{"compound": "monoclinic hafnium oxide", "system": "Ta(Hf)–N(i), charge -3, spin 1/2, about C1 symmetry, nucleus: Hf with 7 O at 2.04 to 2.24 Å, 3.48 Å from the atom with the most spin", "method": "DD-PBE0 on HSE06 geometries", "net spin on the atom (in its Voronoi cell) [electrons]": 0.006}
{"compound": "4H-silicon carbide", "system": "Cl(C)–Ti(Si), 4H polytype, charge -1, spin 1, on the quasi-cubic site of C and the quasi-cubic site of Si, about Cs symmetry, nucleus: C with 3 Si at 1.81 to 1.82 Å and 1 Ti at 2.05 Å, 2.05 Å from the atom with the most spin, mean of 3 alike", "method": "r²SCAN on HSE06 geometries", "net spin on the atom (in its Voronoi cell) [electrons]": 0.036}